compound	system	method	remark	QCC C_Q for Zn-67 [MHz]	quadrupolar asymmetry
a-InGaZnO4 at a low density of 4.75 g/cm³	Zn atom (bonded to 4 O; 3.30 Å from the defect) at an O vacancy holding one H (charge +1; as H on metal; the missing O was bonded to 2 In and 1 Ga; nearest metals Ga at 1.7 Å, In at 2.1 Å, Zn at 3.3 Å, In at 3.4 Å and In at 3.6 Å)	DFT-r2SCAN	such values missed their lab check; a learned potential made the glass; includes a lasting rearrangement of the glass	-30.2	0.86